First-principles data

Within r²SCAN, interstitial O in loosely packed, low-density amorphous InGaZnO4 (5.24 g/cm³) (peroxide site, distances for charge 0: r(In–O_a) = 2.18, 2.21 Å, r(Ga–O_b) = 1.96 Å, r(In–O_b) = 2.22 Å) (remark: a learned potential made the glass; not checked against measurements, and a related check on crystals missed; a single hole may be bound too weakly; one site in one model; a lower form of another sort isn't counted) is found to have a (0/-1) CTL below the CBM of 1.11 eV, a (-1/-2) CTL below the CBM of 1.33 eV, a (0/-1) CTL above the VBM of 0.29 eV and a (-1/-2) CTL above the VBM of 0.08 eV.